Relaxed structures from a DFT study of the etch step (*O)3SiF + H2O(g) → (*O)2SiF(OH) + *OH (H2O breaking the Si-O back bond) on α-cristobalite SiO2(101) with 4.9 NH2 per nm²

They can include metastable forms, forms that only their symmetry keeps from distorting, and reference structures, such as a clean host or a free molecule. Many lattices were held, and may come from another functional. Learned potentials proposed many of the starting structures, and made any amorphous part.

A slab (1 F, 22 H, 7 N, 56 O and 32 Si atoms), relaxed in r2SCAN+rVV10 with the first 40 atoms held:
118
Lattice="12.8567 0 0 -2.0524 12.6918 0 0 0 22.5" pbc="T T F"
H 7.08 2.814 6
H 3.353 5.987 6
H -0.375 9.16 6
H 8.755 12.333 6
H 1.73 0.184 6.474
H 10.859 3.357 6.474
H 7.132 6.53 6.474
H 3.405 9.703 6.474
O 5.86 1.102 7.332
O 2.133 4.275 7.332
O 11.262 7.448 7.332
O 7.535 10.621 7.332
Si 6.589 2.542 7.355
Si 2.862 5.715 7.355
Si -0.866 8.888 7.355
Si 8.264 12.061 7.355
Si 2.254 0.295 7.843
O 9.267 0.518 7.774
Si 11.383 3.467 7.843
O 5.539 3.691 7.774
Si 7.656 6.64 7.843
O 1.812 6.864 7.774
Si 3.929 9.813 7.843
O 10.941 10.037 7.774
O 0 2.816 7.898
O 9.129 5.989 7.898
O 5.402 9.162 7.898
O 1.675 12.335 7.898
Si 5.232 0.017 8.345
O 2.383 1.84 8.29
Si 1.505 3.19 8.345
O 11.512 5.013 8.29
Si 10.634 6.363 8.345
O 7.785 8.186 8.29
Si 6.907 9.536 8.345
O 4.058 11.358 8.29
O 7.806 2.577 8.414
O 4.078 5.75 8.414
O 0.351 8.923 8.414
O 9.481 12.096 8.414
Si 9.106 1.722 8.846
O 10.41 2.675 8.868
Si 5.376 4.892 8.852
O 6.681 5.846 8.867
Si 1.648 8.065 8.853
O 2.954 9.018 8.867
Si 10.777 11.237 8.852
O -0.773 12.19 8.867
O 5.278 0.641 9.833
O 1.544 3.826 9.824
O 10.675 7.002 9.823
O 6.93 10.17 9.83
O 8.907 1.151 10.344
O 10.556 10.67 10.348
O 5.176 4.321 10.351
O 1.438 7.496 10.35
Si 4.661 0.406 11.303
O 0.174 2.161 11.321
Si 0.943 3.585 11.297
O 9.285 5.35 11.313
Si 10.073 6.763 11.295
O 5.575 8.496 11.333
Si 6.357 9.91 11.309
O 1.843 11.678 11.327
O 3.644 1.61 11.643
O -0.089 4.778 11.639
O 9.051 7.964 11.639
O 5.32 11.093 11.7
Si 9.488 1.339 11.842
Si -1.707 10.829 11.846
Si 5.745 4.477 11.859
Si 2.007 7.659 11.857
O -0.236 10.175 11.922
O 10.95 0.677 11.974
O 7.222 3.837 11.974
O 3.483 7.012 11.96
O 9.602 2.889 12.28
O 5.851 6.029 12.309
O 2.119 9.207 12.311
O -1.595 12.381 12.291
O 5.862 0.436 12.397
Si 12.476 1.072 12.384
O 2.142 3.612 12.379
Si 8.74 4.26 12.378
O 11.268 6.778 12.381
Si 5 7.404 12.383
O 7.554 9.951 12.388
Si 1.268 10.589 12.387
O 8.472 0.567 12.843
Si 3.443 2.737 12.8
Si -0.285 5.905 12.795
Si 8.864 9.084 12.801
Si 5.136 12.294 12.756
O 4.757 3.686 12.87
O 1.024 6.86 12.869
O 10.169 10.041 12.871
N -0.169 1.73 13.944
N 8.952 4.916 13.938
N 1.417 11.253 13.932
N 5.198 8.054 13.952
H -0.357 2.723 14.069
H 8.771 5.91 14.067
H 4.9 9.013 14.095
H 1.31 12.251 14.085
F 4.963 11.66 14.198
N 3.186 2.001 14.311
N -0.538 5.159 14.307
N 8.61 8.337 14.312
H 2.213 1.892 14.582
H 11.342 5.06 14.569
H 7.634 8.254 14.582
H 12.33 1.209 14.732
H 8.597 4.393 14.727
H 4.882 7.491 14.731
H 1.202 10.722 14.76
H 3.773 2.243 15.094
H 0.027 5.445 15.093
H 9.182 8.62 15.094

A slab (1 F, 22 H, 7 N, 56 O and 32 Si atoms), relaxed in r2SCAN+rVV10 with the first 40 atoms held:
118
Lattice="12.8567 0 0 -2.0524 12.6918 0 0 0 25" pbc="T T F"
H 7.08 2.814 6
H 3.353 5.987 6
H -0.375 9.16 6
H 8.755 12.333 6
H 1.73 0.184 6.474
H 10.859 3.357 6.474
H 7.132 6.53 6.474
H 3.405 9.703 6.474
O 5.86 1.102 7.332
O 2.133 4.275 7.332
O 11.262 7.448 7.332
O 7.535 10.621 7.332
Si 6.589 2.542 7.355
Si 2.862 5.715 7.355
Si -0.866 8.888 7.355
Si 8.264 12.061 7.355
Si 2.254 0.295 7.843
O 9.267 0.518 7.774
Si 11.383 3.467 7.843
O 5.539 3.691 7.774
Si 7.656 6.64 7.843
O 1.812 6.864 7.774
Si 3.929 9.813 7.843
O 10.941 10.037 7.774
O 0 2.816 7.898
O 9.129 5.989 7.898
O 5.402 9.162 7.898
O 1.675 12.335 7.898
Si 5.232 0.017 8.345
O 2.383 1.84 8.29
Si 1.505 3.19 8.345
O 11.512 5.013 8.29
Si 10.634 6.363 8.345
O 7.785 8.186 8.29
Si 6.907 9.536 8.345
O 4.058 11.358 8.29
O 7.806 2.577 8.414
O 4.078 5.75 8.414
O 0.351 8.923 8.414
O 9.481 12.096 8.414
Si 9.105 1.722 8.846
O 10.409 2.674 8.867
Si 5.376 4.892 8.852
O 6.681 5.847 8.867
Si 1.648 8.065 8.852
O 2.956 9.018 8.868
Si 10.778 11.238 8.852
O -0.773 12.191 8.867
O 5.276 0.641 9.833
O 1.544 3.826 9.824
O 10.676 7.001 9.823
O 6.928 10.171 9.83
O 8.906 1.15 10.344
O 1.438 7.497 10.35
O 10.558 10.669 10.348
O 5.175 4.32 10.351
Si 4.66 0.405 11.303
O 0.176 2.159 11.321
Si 0.944 3.583 11.297
O 9.286 5.348 11.314
Si 10.073 6.761 11.294
O 5.574 8.494 11.332
Si 6.355 9.909 11.31
O 1.842 11.677 11.325
O 3.641 1.607 11.645
O -0.088 4.776 11.64
O 9.05 7.96 11.641
O 5.316 11.089 11.701
Si 9.488 1.338 11.842
Si -1.706 10.828 11.847
Si 5.745 4.476 11.858
Si 2.008 7.66 11.856
O -0.236 10.175 11.925
O 10.95 0.676 11.974
O 7.222 3.836 11.975
O 3.484 7.012 11.956
O 9.601 2.887 12.283
O 5.851 6.027 12.31
O 2.121 9.208 12.311
O -1.596 12.38 12.292
O 5.863 0.437 12.395
Si 12.475 1.071 12.384
O 2.144 3.612 12.379
Si 8.74 4.258 12.379
O 11.269 6.776 12.38
Si 5 7.402 12.382
O 7.554 9.95 12.386
Si 1.27 10.589 12.388
O 8.473 0.563 12.841
Si 3.442 2.735 12.801
Si -0.284 5.904 12.795
Si 8.862 9.082 12.802
Si 5.135 12.293 12.755
O 4.756 3.684 12.868
O 1.024 6.86 12.867
O 10.168 10.038 12.869
N -0.167 1.732 13.942
N 8.951 4.916 13.938
N 1.427 11.253 13.931
N 5.196 8.049 13.953
H -0.358 2.724 14.069
H 8.769 5.91 14.067
H 4.873 8.998 14.107
H 1.31 12.248 14.092
F 4.96 11.663 14.199
N 3.184 2.003 14.313
N -0.54 5.161 14.308
N 8.609 8.339 14.315
H 2.211 1.894 14.584
H 11.34 5.06 14.568
H 7.633 8.261 14.587
H 12.333 1.209 14.731
H 8.597 4.394 14.728
H 4.905 7.47 14.73
H 1.258 10.713 14.764
H 3.772 2.242 15.096
H 0.023 5.449 15.094
H 9.183 8.622 15.095

A slab (1 F, 24 H, 7 N, 57 O and 32 Si atoms), relaxed in r2SCAN+rVV10 with the first 40 atoms held:
121
Lattice="12.8567 0 0 -2.0524 12.6918 0 0 0 25" pbc="T T F"
H 7.08 2.814 6
H 3.353 5.987 6
H -0.375 9.16 6
H 8.755 12.333 6
H 1.73 0.184 6.474
H 10.859 3.357 6.474
H 7.132 6.53 6.474
H 3.405 9.703 6.474
O 5.86 1.102 7.332
O 2.133 4.275 7.332
O 11.262 7.448 7.332
O 7.535 10.621 7.332
Si 6.589 2.542 7.355
Si 2.862 5.715 7.355
Si -0.866 8.888 7.355
Si 8.264 12.061 7.355
Si 2.254 0.295 7.843
O 9.267 0.518 7.774
Si 11.383 3.467 7.843
O 5.539 3.691 7.774
Si 7.656 6.64 7.843
O 1.812 6.864 7.774
Si 3.929 9.813 7.843
O 10.941 10.037 7.774
O 0 2.816 7.898
O 9.129 5.989 7.898
O 5.402 9.162 7.898
O 1.675 12.335 7.898
Si 5.232 0.017 8.345
O 2.383 1.84 8.29
Si 1.505 3.19 8.345
O 11.512 5.013 8.29
Si 10.634 6.363 8.345
O 7.785 8.186 8.29
Si 6.907 9.536 8.345
O 4.058 11.358 8.29
O 7.806 2.577 8.414
O 4.078 5.75 8.414
O 0.351 8.923 8.414
O 9.481 12.096 8.414
Si 9.106 1.722 8.847
Si 5.376 4.891 8.849
O 10.41 2.675 8.867
O 6.68 5.847 8.867
Si 1.65 8.065 8.852
O 2.954 9.021 8.868
Si 10.777 11.238 8.85
O -0.772 12.189 8.869
O 5.282 0.651 9.829
O 1.549 3.827 9.824
O 10.678 7.007 9.821
O 6.913 10.164 9.833
O 8.911 1.155 10.347
O 5.177 4.29 10.335
O 10.546 10.674 10.347
O 1.452 7.497 10.353
Si 4.674 0.426 11.3
O 0.18 2.179 11.334
Si 0.956 3.598 11.302
O 9.288 5.365 11.315
Si 10.079 6.776 11.296
Si 6.352 9.929 11.325
O 1.877 11.684 11.335
O 5.56 8.525 11.386
O 3.643 1.617 11.641
O -0.063 4.801 11.643
O 9.063 7.979 11.645
O 5.332 11.13 11.703
Si 9.498 1.353 11.843
Si 5.766 4.466 11.831
Si -1.721 10.841 11.843
Si 2.023 7.673 11.857
O -0.247 10.185 11.91
O 10.957 0.684 11.974
O 7.239 3.819 11.951
O 3.498 7.039 11.985
O 5.889 6.024 12.232
O 9.627 2.905 12.27
O 2.112 9.228 12.302
O -1.592 12.391 12.287
O 5.867 0.465 12.4
Si 12.479 1.084 12.389
O 2.157 3.624 12.383
Si 8.747 4.264 12.371
O 11.279 6.789 12.379
Si 5.03 7.386 12.413
O 7.573 9.982 12.375
Si 1.252 10.604 12.364
Si 3.459 2.749 12.798
Si -0.272 5.924 12.8
Si 8.863 9.099 12.807
Si 5.144 12.324 12.765
O 8.479 0.598 12.853
O 4.776 3.695 12.859
O 1.035 6.888 12.879
O 10.174 10.053 12.882
N 8.939 4.921 13.932
N 1.339 11.262 13.941
N -0.163 1.732 13.952
N 5.276 7.881 14.022
H 1.411 12.276 14.026
H -0.346 2.726 14.08
H 8.757 5.915 14.063
F 4.939 11.712 14.208
N 3.22 2.01 14.311
N -0.525 5.183 14.312
N 8.589 8.354 14.314
H 4.69 8.623 14.41
H 2.25 1.891 14.588
H 11.358 5.084 14.582
H 7.604 8.286 14.56
H 0.658 10.933 14.615
H 12.326 1.212 14.737
H 8.592 4.397 14.724
H 5.294 7.12 14.69
H 2.704 10.106 14.908
H 2.468 8.609 14.98
H 3.804 2.268 15.092
H 0.053 5.444 15.097
H 9.136 8.656 15.106
O 3.019 9.301 15.362

A slab (1 F, 24 H, 7 N, 57 O and 32 Si atoms), relaxed in r2SCAN+rVV10 with the first 40 atoms held:
121
Lattice="12.8567 0 0 -2.0524 12.6918 0 0 0 25" pbc="T T F"
H 7.08 2.814 6
H 3.353 5.987 6
H -0.375 9.16 6
H 8.755 12.333 6
H 1.73 0.184 6.474
H 10.859 3.357 6.474
H 7.132 6.53 6.474
H 3.405 9.703 6.474
O 5.86 1.102 7.332
O 2.133 4.275 7.332
O 11.262 7.448 7.332
O 7.535 10.621 7.332
Si 6.589 2.542 7.355
Si 2.862 5.715 7.355
Si -0.866 8.888 7.355
Si 8.264 12.061 7.355
Si 2.254 0.295 7.843
O 9.267 0.518 7.774
Si 11.383 3.467 7.843
O 5.539 3.691 7.774
Si 7.656 6.64 7.843
O 1.812 6.864 7.774
Si 3.929 9.813 7.843
O 10.941 10.037 7.774
O 0 2.816 7.898
O 9.129 5.989 7.898
O 5.402 9.162 7.898
O 1.675 12.335 7.898
Si 5.232 0.017 8.345
O 2.383 1.84 8.29
Si 1.505 3.19 8.345
O 11.512 5.013 8.29
Si 10.634 6.363 8.345
O 7.785 8.186 8.29
Si 6.907 9.536 8.345
O 4.058 11.358 8.29
O 7.806 2.577 8.414
O 4.078 5.75 8.414
O 0.351 8.923 8.414
O 9.481 12.096 8.414
Si 1.65 8.068 8.849
Si 9.101 1.717 8.857
O 10.408 2.67 8.866
Si 5.378 4.893 8.851
O 6.683 5.844 8.867
O 2.956 9.019 8.868
Si 10.782 11.24 8.854
O -0.771 12.195 8.867
O 5.26 0.691 9.806
O 1.516 3.813 9.832
O 10.661 6.994 9.827
O 6.935 10.166 9.825
O 5.171 4.322 10.349
O 8.881 1.156 10.358
O 1.439 7.516 10.353
O 10.619 10.678 10.363
Si 4.603 0.54 11.257
O 0.021 2.234 11.333
Si 0.855 3.622 11.286
Si 10.033 6.809 11.297
O 5.713 8.35 11.302
Si 6.329 9.857 11.283
O 9.203 5.418 11.351
O 1.926 11.747 11.387
O 3.446 1.65 11.491
O -0.127 4.866 11.587
O 9.047 8.045 11.608
O 5.147 10.917 11.575
Si 9.401 1.371 11.873
Si 5.696 4.431 11.875
Si 2.01 7.687 11.856
Si -1.716 10.907 11.88
O 7.18 3.805 12.012
O 3.487 7.051 11.967
O 10.845 0.677 12.067
O -0.216 10.331 12.079
O 9.579 2.939 12.242
O 2.122 9.243 12.303
O -1.661 12.469 12.287
O 5.738 0.871 12.355
Si 12.369 1.133 12.41
O 2.024 3.626 12.408
Si 8.692 4.287 12.392
O 5.794 5.954 12.399
O 11.229 6.829 12.388
Si 5.025 7.373 12.388
O 7.507 9.989 12.387
Si 1.336 10.651 12.416
H 4.889 11 12.511
Si 3.325 2.712 12.726
O 4.659 3.626 12.821
Si -0.314 5.96 12.775
Si 8.834 9.145 12.787
O 8.357 0.685 12.91
O 1.003 6.91 12.863
O 10.141 10.107 12.875
Si 6.856 0.573 13.457
N 5.223 8.061 13.944
N -0.244 1.793 13.966
N 8.901 4.916 13.964
N 1.678 11.298 13.982
H -0.396 2.794 14.077
H 8.723 5.909 14.099
H 4.976 9.034 14.081
H 3.548 11.577 14.146
O 4.521 11.784 14.088
H 1.374 12.267 14.115
N 3.127 1.876 14.206
N -0.561 5.19 14.275
N 8.598 8.376 14.291
H 2.157 1.793 14.502
F 6.69 1.66 14.605
H 11.323 5.094 14.551
H 7.626 8.284 14.57
H 8.516 4.386 14.735
H 4.886 7.52 14.73
H 12.211 1.298 14.752
H 1.373 10.748 14.776
H 3.721 2.154 14.974
H 0.028 5.432 15.056
H 9.179 8.645 15.071

A slab (1 F, 24 H, 7 N, 57 O and 32 Si atoms), relaxed in r2SCAN+rVV10 with the first 40 atoms held:
121
Lattice="12.8567 0 0 -2.0524 12.6918 0 0 0 25" pbc="T T F"
H 7.08 2.814 6
H 3.353 5.987 6
H -0.375 9.16 6
H 8.755 12.333 6
H 1.73 0.184 6.474
H 10.859 3.357 6.474
H 7.132 6.53 6.474
H 3.405 9.703 6.474
O 5.86 1.102 7.332
O 2.133 4.275 7.332
O 11.262 7.448 7.332
O 7.535 10.621 7.332
Si 6.589 2.542 7.355
Si 2.862 5.715 7.355
Si -0.866 8.888 7.355
Si 8.264 12.061 7.355
Si 2.254 0.295 7.843
O 9.267 0.518 7.774
Si 11.383 3.467 7.843
O 5.539 3.691 7.774
Si 7.656 6.64 7.843
O 1.812 6.864 7.774
Si 3.929 9.813 7.843
O 10.941 10.037 7.774
O 0 2.816 7.898
O 9.129 5.989 7.898
O 5.402 9.162 7.898
O 1.675 12.335 7.898
Si 5.232 0.017 8.345
O 2.383 1.84 8.29
Si 1.505 3.19 8.345
O 11.512 5.013 8.29
Si 10.634 6.363 8.345
O 7.785 8.186 8.29
Si 6.907 9.536 8.345
O 4.058 11.358 8.29
O 7.806 2.577 8.414
O 4.078 5.75 8.414
O 0.351 8.923 8.414
O 9.481 12.096 8.414
Si 9.105 1.723 8.848
Si 5.373 4.89 8.842
Si 1.652 8.068 8.848
O 10.411 2.674 8.867
O 6.68 5.843 8.868
O 2.955 9.023 8.866
Si 10.778 11.238 8.854
O -0.773 12.192 8.867
O 5.279 0.645 9.832
O 1.549 3.819 9.83
O 10.689 6.982 9.836
O 6.922 10.163 9.833
O 5.14 4.274 10.317
O 1.463 7.494 10.343
O 8.9 1.172 10.353
O 10.563 10.672 10.351
Si 4.668 0.413 11.304
O 0.191 2.148 11.328
Si 0.961 3.569 11.306
O 9.262 5.33 11.29
Si 10.062 6.738 11.299
Si 6.354 9.915 11.32
O 1.826 11.698 11.32
O 5.544 8.521 11.358
O 9.044 7.94 11.64
O 3.665 1.629 11.653
O -0.063 4.76 11.674
O 5.336 11.115 11.704
Si 9.488 1.348 11.849
Si 5.752 4.464 11.797
Si 2.031 7.671 11.848
O 7.215 3.795 11.89
O -0.224 10.179 11.922
Si -1.7 10.82 11.852
O 10.95 0.683 11.952
O 3.498 7.015 11.985
O 5.901 6.022 12.176
O 9.609 2.897 12.314
O 2.147 9.223 12.292
O -1.599 12.371 12.311
O 5.869 0.445 12.396
Si 12.472 1.061 12.384
O 2.152 3.606 12.401
Si 8.705 4.243 12.354
O 11.232 6.727 12.423
Si 5.034 7.376 12.389
O 7.571 9.949 12.378
Si 1.282 10.594 12.383
Si 3.464 2.748 12.813
Si -0.279 5.908 12.798
O 1.006 6.895 12.832
Si 8.868 9.068 12.799
Si 5.142 12.306 12.766
O 8.478 0.58 12.855
O 4.771 3.722 12.863
O 10.179 10.018 12.867
N -0.202 1.726 13.947
N 8.703 4.894 13.941
N 1.435 11.241 13.93
H 8.804 5.903 14.042
N 5.322 7.854 13.992
H 12.317 2.677 14.079
H 1.327 12.228 14.125
F 4.956 11.685 14.21
N 3.233 2.048 14.339
N -0.518 5.182 14.331
N 8.634 8.308 14.309
H 4.867 8.671 14.376
H 7.654 8.154 14.538
H 9.301 4.425 14.609
H 12.361 1.154 14.729
H 2.277 1.94 14.657
H 5.423 4.606 14.679
H 5.395 7.096 14.67
H 0.324 4.961 14.848
H 1.512 10.68 14.761
H 6.886 4.99 14.852
H 11.695 5.664 14.945
H 3.886 2.188 15.093
H 9.123 8.689 15.106
O 6.004 5.125 15.251

A slab (1 F, 24 H, 7 N, 57 O and 32 Si atoms), relaxed in r2SCAN+rVV10 with the first 40 atoms held:
121
Lattice="12.8567 0 0 -2.0524 12.6918 0 0 0 25" pbc="T T F"
H 7.08 2.814 6
H 3.353 5.987 6
H -0.375 9.16 6
H 8.755 12.333 6
H 1.73 0.184 6.474
H 10.859 3.357 6.474
H 7.132 6.53 6.474
H 3.405 9.703 6.474
O 5.86 1.102 7.332
O 2.133 4.275 7.332
O 11.262 7.448 7.332
O 7.535 10.621 7.332
Si 6.589 2.542 7.355
Si 2.862 5.715 7.355
Si -0.866 8.888 7.355
Si 8.264 12.061 7.355
Si 2.254 0.295 7.843
O 9.267 0.518 7.774
Si 11.383 3.467 7.843
O 5.539 3.691 7.774
Si 7.656 6.64 7.843
O 1.812 6.864 7.774
Si 3.929 9.813 7.843
O 10.941 10.037 7.774
O 0 2.816 7.898
O 9.129 5.989 7.898
O 5.402 9.162 7.898
O 1.675 12.335 7.898
Si 5.232 0.017 8.345
O 2.383 1.84 8.29
Si 1.505 3.19 8.345
O 11.512 5.013 8.29
Si 10.634 6.363 8.345
O 7.785 8.186 8.29
Si 6.907 9.536 8.345
O 4.058 11.358 8.29
O 7.806 2.577 8.414
O 4.078 5.75 8.414
O 0.351 8.923 8.414
O 9.481 12.096 8.414
Si 9.105 1.722 8.841
O 10.409 2.673 8.869
Si 5.376 4.892 8.853
O 6.68 5.848 8.867
Si 1.648 8.065 8.853
O 2.955 9.018 8.868
Si 10.779 11.237 8.853
O -0.772 12.191 8.867
O 5.278 0.645 9.831
O 1.546 3.828 9.822
O 10.673 7.003 9.822
O 6.923 10.171 9.832
O 8.902 1.135 10.335
O 5.181 4.315 10.35
O 1.44 7.498 10.351
O 10.563 10.672 10.351
Si 4.665 0.409 11.301
O 0.186 2.161 11.323
Si 0.95 3.587 11.298
O 9.28 5.361 11.32
Si 10.077 6.767 11.299
O 5.576 8.503 11.348
Si 6.366 9.911 11.318
O 1.864 11.673 11.328
O 3.641 1.602 11.648
O -0.084 4.777 11.64
O 9.061 7.972 11.647
O 5.337 11.1 11.721
Si 9.511 1.345 11.814
Si -1.695 10.832 11.848
Si 5.76 4.47 11.855
O 3.492 7.01 11.948
Si 2.014 7.655 11.857
O -0.223 10.182 11.921
O 10.962 0.665 11.951
O 7.237 3.833 11.963
O 9.624 2.891 12.248
O 5.864 6.024 12.301
O 2.13 9.203 12.314
O -1.583 12.384 12.292
O 5.878 0.455 12.386
Si 12.482 1.072 12.383
O 2.155 3.617 12.375
Si 8.754 4.258 12.384
O 11.282 6.784 12.373
Si 5.007 7.394 12.384
O 7.57 9.958 12.388
Si 1.282 10.587 12.388
O 8.489 0.594 12.845
Si 3.45 2.738 12.8
Si -0.28 5.904 12.798
Si 8.877 9.09 12.811
Si 5.146 12.314 12.754
O 4.769 3.679 12.865
O 1.034 6.855 12.87
O 10.183 10.047 12.875
N -0.192 1.735 13.942
N 1.446 11.253 13.932
N 8.987 4.858 13.953
N 5.2 8.021 13.963
H -0.374 2.731 14.058
H 4.835 8.95 14.141
H 1.312 12.246 14.091
H 8.743 5.822 14.156
F 4.985 11.736 14.223
N 3.194 2.005 14.315
N -0.538 5.157 14.306
N 8.62 8.362 14.327
H 8.633 1.589 14.546
H 11.339 5.026 14.549
H 2.221 1.897 14.586
H 7.65 8.274 14.608
H 12.273 1.228 14.724
H 8.762 4.231 14.719
H 4.952 7.413 14.733
H 1.265 10.713 14.763
H 3.77 2.28 15.095
H 0.003 5.456 15.102
H 9.21 8.618 15.103
O 8.662 2.134 15.347
H 8.142 1.636 15.985

A slab (1 F, 24 H, 7 N, 57 O and 32 Si atoms), relaxed in r2SCAN+rVV10 with the first 40 atoms held:
121
Lattice="12.8567 0 0 -2.0524 12.6918 0 0 0 25" pbc="T T F"
H 7.08 2.814 6
H 3.353 5.987 6
H -0.375 9.16 6
H 8.755 12.333 6
H 1.73 0.184 6.474
H 10.859 3.357 6.474
H 7.132 6.53 6.474
H 3.405 9.703 6.474
O 5.86 1.102 7.332
O 2.133 4.275 7.332
O 11.262 7.448 7.332
O 7.535 10.621 7.332
Si 6.589 2.542 7.355
Si 2.862 5.715 7.355
Si -0.866 8.888 7.355
Si 8.264 12.061 7.355
Si 2.254 0.295 7.843
O 9.267 0.518 7.774
Si 11.383 3.467 7.843
O 5.539 3.691 7.774
Si 7.656 6.64 7.843
O 1.812 6.864 7.774
Si 3.929 9.813 7.843
O 10.941 10.037 7.774
O 0 2.816 7.898
O 9.129 5.989 7.898
O 5.402 9.162 7.898
O 1.675 12.335 7.898
Si 5.232 0.017 8.345
O 2.383 1.84 8.29
Si 1.505 3.19 8.345
O 11.512 5.013 8.29
Si 10.634 6.363 8.345
O 7.785 8.186 8.29
Si 6.907 9.536 8.345
O 4.058 11.358 8.29
O 7.806 2.577 8.414
O 4.078 5.75 8.414
O 0.351 8.923 8.414
O 9.481 12.096 8.414
Si 9.107 1.723 8.843
O 10.41 2.676 8.867
Si 5.376 4.891 8.85
O 6.68 5.847 8.867
Si 1.649 8.064 8.853
O 2.953 9.021 8.868
Si 10.777 11.238 8.851
O -0.771 12.188 8.869
O 5.281 0.637 9.835
O 1.551 3.831 9.822
O 10.683 7.01 9.819
O 6.9 10.16 9.838
O 8.918 1.153 10.342
O 5.179 4.294 10.339
O 1.444 7.49 10.348
O 10.549 10.673 10.348
Si 4.681 0.416 11.311
O 0.213 2.154 11.322
Si 0.964 3.587 11.3
O 9.282 5.367 11.302
Si 10.082 6.773 11.292
Si 6.353 9.918 11.335
O 5.562 8.516 11.4
O 1.89 11.673 11.369
O 3.648 1.606 11.643
O -0.079 4.767 11.649
O 9.068 7.976 11.641
O 5.339 11.12 11.743
Si 9.521 1.363 11.828
Si 5.77 4.463 11.836
Si -1.71 10.828 11.844
O 7.244 3.812 11.948
O 3.501 7.006 11.947
Si 2.026 7.647 11.852
O -0.237 10.17 11.903
O 10.976 0.688 11.96
O 9.646 2.915 12.253
O 5.893 6.019 12.252
O 2.128 9.202 12.295
O -1.581 12.375 12.299
O 5.883 0.469 12.404
Si 12.499 1.074 12.384
O 2.168 3.622 12.378
Si 8.751 4.265 12.36
O 11.28 6.774 12.375
Si 5.015 7.372 12.417
O 7.581 9.976 12.378
Si 1.263 10.569 12.372
O 8.504 0.616 12.843
Si 3.464 2.742 12.798
Si -0.273 5.904 12.797
Si 8.869 9.09 12.807
Si 5.17 12.346 12.767
O 4.784 3.683 12.861
O 1.035 6.858 12.863
O 10.186 10.038 12.883
N -0.147 1.732 13.943
N 8.941 4.919 13.923
N 5.205 7.879 14.029
N 1.343 11.194 13.966
H -0.328 2.727 14.069
H 8.752 5.912 14.053
H 1.364 12.208 14.069
F 4.998 11.795 14.246
N 3.218 1.997 14.309
N -0.527 5.169 14.315
N 8.586 8.344 14.312
H 4.584 8.609 14.393
H 2.245 1.883 14.576
H 11.352 5.062 14.57
H 7.605 8.293 14.574
H 0.683 10.816 14.634
H 12.348 1.214 14.732
H 8.585 4.394 14.71
H 5.204 7.119 14.7
H 2.791 10.268 14.903
H 3.788 2.274 15.094
H 0.023 5.488 15.099
H 9.161 8.599 15.1
O 3.424 9.779 15.47
H 4.109 10.435 15.634

A slab (1 F, 24 H, 7 N, 57 O and 32 Si atoms), relaxed in r2SCAN+rVV10 with the first 40 atoms held:
121
Lattice="12.8567 0 0 -2.0524 12.6918 0 0 0 25" pbc="T T F"
H 7.08 2.814 6
H 3.353 5.987 6
H -0.375 9.16 6
H 8.755 12.333 6
H 1.73 0.184 6.474
H 10.859 3.357 6.474
H 7.132 6.53 6.474
H 3.405 9.703 6.474
O 5.86 1.102 7.332
O 2.133 4.275 7.332
O 11.262 7.448 7.332
O 7.535 10.621 7.332
Si 6.589 2.542 7.355
Si 2.862 5.715 7.355
Si -0.866 8.888 7.355
Si 8.264 12.061 7.355
Si 2.254 0.295 7.843
O 9.267 0.518 7.774
Si 11.383 3.467 7.843
O 5.539 3.691 7.774
Si 7.656 6.64 7.843
O 1.812 6.864 7.774
Si 3.929 9.813 7.843
O 10.941 10.037 7.774
O 0 2.816 7.898
O 9.129 5.989 7.898
O 5.402 9.162 7.898
O 1.675 12.335 7.898
Si 5.232 0.017 8.345
O 2.383 1.84 8.29
Si 1.505 3.19 8.345
O 11.512 5.013 8.29
Si 10.634 6.363 8.345
O 7.785 8.186 8.29
Si 6.907 9.536 8.345
O 4.058 11.358 8.29
O 7.806 2.577 8.414
O 4.078 5.75 8.414
O 0.351 8.923 8.414
O 9.481 12.096 8.414
Si 5.377 4.895 8.849
Si 9.1 1.717 8.856
O 10.407 2.667 8.87
O 6.681 5.847 8.866
Si 1.649 8.067 8.85
O 2.955 9.021 8.865
Si 10.782 11.239 8.855
O -0.771 12.194 8.864
O 5.293 0.652 9.827
O 1.516 3.829 9.824
O 10.652 7.01 9.82
O 6.985 10.156 9.823
O 5.16 4.33 10.344
O 8.859 1.128 10.353
O 1.44 7.51 10.352
O 10.613 10.683 10.363
H 5.367 11.925 10.867
Si 4.61 0.555 11.283
O 0.025 2.268 11.331
Si 0.856 3.656 11.284
O 9.173 5.462 11.344
Si 10.006 6.849 11.287
Si 6.296 9.974 11.27
O 5.516 8.56 11.365
O 5.198 11.159 11.431
O 1.84 11.805 11.4
O 3.523 1.738 11.481
O -0.126 4.904 11.575
O 9.022 8.095 11.582
Si 9.398 1.392 11.87
Si 5.686 4.518 11.862
Si 1.977 7.716 11.864
Si -1.736 10.925 11.884
O 10.851 0.716 12.039
O 7.156 3.87 12.013
O 3.441 7.06 12.026
O -0.249 10.33 12.102
O 9.551 2.969 12.191
O 5.806 6.073 12.293
O 2.102 9.28 12.264
O -1.663 12.493 12.268
O 5.76 0.806 12.379
Si 12.374 1.16 12.401
O 2.027 3.662 12.402
Si 8.676 4.322 12.381
O 11.195 6.855 12.383
Si 4.97 7.454 12.411
O 7.46 10.035 12.39
Si 1.304 10.677 12.428
Si 3.352 2.784 12.725
O 4.649 3.751 12.838
Si -0.344 5.99 12.768
Si 8.792 9.184 12.773
O 8.376 0.684 12.902
O 0.951 6.965 12.87
O 10.093 10.153 12.872
Si 6.884 0.572 13.502
N -0.244 1.814 13.957
N 8.913 4.926 13.958
N 5.206 8.085 13.981
N 1.656 11.29 13.995
H -0.395 2.814 14.078
H 8.742 5.919 14.106
H 5.01 9.069 14.13
N 3.16 1.935 14.194
H 3.644 11.582 14.236
H 1.38 12.262 14.152
N -0.591 5.2 14.259
N 8.561 8.389 14.264
O 4.57 11.898 14.322
H 2.197 1.85 14.509
F 6.755 1.798 14.515
H 11.29 5.087 14.522
H 7.588 8.279 14.534
H 12.232 1.31 14.747
H 8.525 4.389 14.723
H 4.875 7.547 14.77
H 1.371 10.729 14.788
H 3.78 2.172 14.956
H -0.022 5.461 15.05
H 9.127 8.669 15.051
